cation-codoped polar orthorhombic ZrO₂ containing Zn (6.25% of cation sites) and Mo (6.25% of cation sites), zero stress, single Zr₂₈Zn₂Mo₂O₆₄ SQS, single domain, axis 1 ∥ long axis, axis 3 ∥ P (fluorite reference); r2SCAN (remark: not checked against measurements); e33: -2.51 C m⁻²; e31: -4.35 C m⁻²; e32: -3.11 C m⁻²; e15: -0.51 C m⁻²; e24: 0.70 C m⁻²
polar orthorhombic (Pca21) ZrO2 with Ho on 6.25% of the cation sites and compensating vacancies on 1.56% of the O sites, stress-free, one quasi-random Zr30Ho2O63 cell, single domain, axis 1 the long one and 3 along the polarization as counted from fluorite; r2SCAN (remark: not checked against measurements); e33: -1.31 C m⁻²; e31: -1.51 C m⁻²; e32: -1.76 C m⁻²; e15: -0.23 C m⁻²; e24: 0.71 C m⁻²
polar Pca2₁ phase of Hf₀.₂₅Zr₀.₇₅O₂ with 3.12 cat.% Ba and compensating vacancies on 1.56% of O sites, zero stress, single Zr₂₄Hf₇BaO₆₃ SQS, single domain, axis 1 ∥ long axis, axis 3 ∥ P (fluorite reference); r2SCAN (remark: not checked against measurements); e33: -1.40 C m⁻²; e31: -1.91 C m⁻²; e32: -1.93 C m⁻²; e15: -0.33 C m⁻²; e24: 0.61 C m⁻²
cation-codoped polar orthorhombic ZrO₂ containing Mg (6.25% of cation sites) and W (6.25% of cation sites), zero stress, single Zr₂₈Mg₂W₂O₆₄ SQS, single domain, axis 1 ∥ long axis, axis 3 ∥ P (fluorite reference); LDA (remark: not checked against measurements); e33: -1.82 C m⁻²; e31: -1.56 C m⁻²; e32: -1.68 C m⁻²; e15: -0.22 C m⁻²; e24: 0.79 C m⁻²
cation-codoped polar orthorhombic HfO₂ containing Ca (6.25% of cation sites) and Nb (12.5% of cation sites), zero stress, single Hf₂₆Nb₄Ca₂O₆₄ SQS, single domain, axis 1 ∥ long axis, axis 3 ∥ P (fluorite reference); r2SCAN (remark: not checked against measurements; linear only in small strains); e33: -1.37 C m⁻²; e31: -2.13 C m⁻²; e32: -1.59 C m⁻²; e15: -0.20 C m⁻²; e24: 1.22 C m⁻²
polar orthorhombic (Pca21) ZrO2 with Ca on 6.25% of the cation sites and compensating vacancies on 3.12% of the O sites, (111) film at 0% biaxial strain, one quasi-random Zr30Ca2O62 cell, single domain, axis 1 the long one and 3 along the polarization as counted from fluorite; PBEsol (remark: not checked against measurements; the polar phase is strongly distorted); e33: 0.28 C m⁻²; e31: 0.84 C m⁻²; e32: -0.83 C m⁻²; e15: 0.17 C m⁻²; e24: 0.88 C m⁻²
wurtzite ZnO:In with 8.33% cation-site substitution and 4.17% of cation sites vacant for charge compensation, zero pressure, one Zn₄₂In₄O₄₈ SQS, single-domain state; r2SCAN+rVV10 (remark: not checked against measurements); e33: 1.91 C m⁻²; e31: -0.56 C m⁻²; e15: -0.46 C m⁻²; clamped-film piezoelectric coefficient e31,f: -1.73 C m⁻²
polar Pca2₁ phase of Hf₀.₅Zr₀.₅O₂ with 3.12 cat.% Zn and compensating vacancies on 1.56% of O sites, (111) film, +2% biaxial strain, Zr₁₆Hf₁₅ZnO₆₃ SQS cell, single domain, axis 1 = long axis, axis 3 ∥ P (fluorite reference); r2SCAN (remark: not checked against measurements); e33: -1.28 C m⁻²; e31: -2.87 C m⁻²; e32: -1.91 C m⁻²; e15: -0.43 C m⁻²; e24: 0.64 C m⁻²
wurtzite GaN co-doped with Sr (8.33% of cation sites) and Zr (8.33% of cation sites), zero pressure, one Ga₄₀Sr₄Zr₄N₄₈ SQS, single-domain state; r2SCAN+rVV10 (remark: not checked against measurements); e33: 0.92 C m⁻²; e31: -0.44 C m⁻²; e15: -0.34 C m⁻²; clamped-film piezoelectric coefficient e31,f: -0.76 C m⁻²
polar orthorhombic ZrO₂ (Pca2₁) with C on 3.12% of anion sites, charge-compensated by vacancies on 3.12% of O sites, unstressed Zr₃₂C₂O₆₀ supercell, single-domain, long axis labelled 1, positive 3 along the polarization relative to the fluorite parent phase; HSE06 (remark: not checked against measurements); e33: -0.64 C m⁻²; e31: -1.07 C m⁻²; e32: -1.19 C m⁻²; e15: -0.10 C m⁻²; e24: 0.81 C m⁻²
cation-codoped polar orthorhombic HfO₂ containing Y (6.25% of cation sites) and Mo (3.12% of cation sites), zero stress, single Hf₂₉Y₂MoO₆₄ SQS, single domain, axis 1 ∥ long axis, axis 3 ∥ P (fluorite reference); LDA (remark: not checked against measurements); e33: -1.53 C m⁻²; e31: -1.44 C m⁻²; e32: -1.44 C m⁻²; e15: -0.16 C m⁻²; e24: 0.75 C m⁻²
polar orthorhombic (Pca21) Hf0.5Zr0.5O2 with uncompensated vacancies on 3.12% of the O sites, (001) film at -2% biaxial strain, one quasi-random Hf16Zr16O62 cell, single domain, axis 1 the long one and 3 along the polarization as counted from fluorite; LDA (remark: not checked against measurements); e33: -1.45 C m⁻²; e31: -0.69 C m⁻²; e32: -1.58 C m⁻²; e15: -0.01 C m⁻²; e24: 0.89 C m⁻²
polar orthorhombic (Pca21) HfO2 with La on 6.25% of the cation sites and compensating vacancies on 1.56% of the O sites, (001) film at 0% biaxial strain, one quasi-random Hf30La2O63 cell, single domain, axis 1 the long one and 3 along the polarization as counted from fluorite; r2SCAN (remark: not checked against measurements); e33: -1.35 C m⁻²; e31: -1.91 C m⁻²; e32: -1.54 C m⁻²; e15: -0.40 C m⁻²; e24: 0.55 C m⁻²
wurtzite GaN co-doped with Mg (16.7% of cation sites) and Hf (16.7% of cation sites), (0001) film, 0% biaxial strain, one Ga₃₂Mg₈Hf₈N₄₈ SQS, single-domain; r2SCAN+rVV10 (remark: not checked against measurements); e33: 1.66 C m⁻²; e31: -0.51 C m⁻²; e15: -0.28 C m⁻²; clamped-film piezoelectric coefficient e31,f: -1.25 C m⁻²
polar orthorhombic (Pca21) Hf0.5Zr0.5O2 with Li on 6.25% of the cation sites and compensating vacancies on 4.69% of the O sites, stress-free, one quasi-random Hf15Zr15Li2O61 cell, single domain, axis 1 the long one and 3 along the polarization as counted from fluorite; HSE06 (remark: not checked against measurements; the polar phase is strongly distorted; functionals disagree widely); e33: -0.04 C m⁻²
polar Pca2₁ phase of HfO₂ with 6.25 cat.% K and compensating vacancies on 4.69% of O sites, zero stress, single Hf₃₀K₂O₆₁ SQS, single domain, axis 1 ∥ long axis, axis 3 ∥ P (fluorite reference); r2SCAN (remark: not checked against measurements; the polar phase is strongly distorted); e33: -1.37 C m⁻²; e31: -1.42 C m⁻²; e32: -1.47 C m⁻²; e15: -0.19 C m⁻²; e24: 0.43 C m⁻²
polar Pca2₁ phase of Hf₀.₅Zr₀.₅O₂ with 12.5 cat.% Ho and compensating vacancies on 3.12% of O sites, zero stress, single Hf₁₄Zr₁₄Ho₄O₆₂ SQS, single domain, axis 1 ∥ long axis, axis 3 ∥ P (fluorite reference); HSE06 (remark: not checked against measurements; functionals disagree widely); e33: -0.47 C m⁻²
polar Pca2₁ phase of Hf₀.₂₅Zr₀.₇₅O₂ with 12.5 cat.% Sc and compensating vacancies on 3.12% of O sites, zero stress, single Zr₂₁Hf₇Sc₄O₆₂ SQS, single domain, axis 1 ∥ long axis, axis 3 ∥ P (fluorite reference); HSE06 (remark: not checked against measurements; the polar phase is strongly distorted; functionals disagree widely); e33: -0.37 C m⁻²
polar Pca2₁ phase of HfO₂ with 12.5 cat.% Y and compensating vacancies on 3.12% of O sites, (001) film, -2% biaxial strain, Hf₂₈Y₄O₆₂ SQS cell, single domain, axis 1 = long axis, axis 3 ∥ P (fluorite reference); LDA (remark: not checked against measurements); e33: -0.44 C m⁻²; e31: 0.59 C m⁻²; e32: -1.32 C m⁻²; e15: 0.44 C m⁻²; e24: 1.00 C m⁻²
wurtzite GaN co-doped with Sr (4.17% of cation sites) and Ge (4.17% of cation sites), zero pressure, one Ga₄₄Sr₂Ge₂N₄₈ SQS, single-domain state; LDA (remark: not checked against measurements); e33: 0.80 C m⁻²; e31: -0.43 C m⁻²; e15: -0.34 C m⁻²; clamped-film piezoelectric coefficient e31,f: -0.65 C m⁻²
Pca21-phase HfO₂ doped with 3.12% Al and 3.12% Sc (cation-site basis) and containing 1.56% compensating O vacancies (O-site basis), zero stress, single Hf₃₀AlScO₆₃ SQS, single domain, axis 1 ∥ long axis, axis 3 ∥ P (fluorite reference); r2SCAN (remark: not checked against measurements); e33: -1.39 C m⁻²; e31: -1.58 C m⁻²; e32: -1.30 C m⁻²; e15: -0.20 C m⁻²; e24: 0.59 C m⁻²
magnesium-doped wurtzite ZnS (41.7% of cation sites), zero pressure, one Zn₂₈Mg₂₀S₄₈ SQS, single-domain state; PBEsol (remark: not checked against measurements); e33: 0.40 C m⁻²; e31: -0.21 C m⁻²; e15: -0.16 C m⁻²; clamped-film piezoelectric coefficient e31,f: -0.37 C m⁻²
polar Pca2₁ phase of Hf₀.₅Zr₀.₅O₂ with 6.25 cat.% Sr and compensating vacancies on 3.12% of O sites, (001) film, +2% biaxial strain, Hf₁₅Zr₁₅Sr₂O₆₂ SQS cell, single domain, axis 1 = long axis, axis 3 ∥ P (fluorite reference); PBEsol (remark: not checked against measurements); e33: -1.89 C m⁻²; e31: -2.44 C m⁻²; e32: -2.06 C m⁻²; e15: -0.65 C m⁻²; e24: 0.36 C m⁻²
polar Pca2₁ phase of ZrO₂ with 18.8 cat.% Tb and compensating vacancies on 4.69% of O sites, zero stress, single Zr₂₆Tb₆O₆₁ SQS, single domain, axis 1 ∥ long axis, axis 3 ∥ P (fluorite reference); r2SCAN+rVV10 (remark: not checked against measurements; the polar phase is strongly distorted; a more distorted form of the stress-free polar phase is lower); e33: -0.31 C m⁻²; e31: 0.40 C m⁻²; e32: -0.42 C m⁻²; e15: 0.18 C m⁻²; e24: 0.78 C m⁻²